## Y2Si3O9 in P63/mcm
r²SCAN results
modulus of rigidity: 42 GPa
Young's modulus: 114 GPa

## Al₁₁Ga₄Li₅O₁₀N₁₀ in Pmc2₁
r²SCAN results
conduction-band effective mass: 0.41 m_e

## RhAcSi₃ in Cmcm, (110) surface plane
r²SCAN results
surface energy: 0.97 J/m2

## Ti3Au2C2 in R-3m, (0001) surface, sites: 1
RPA, on RPBE's structures results
ΔE_F* (RPA): 0.34 eV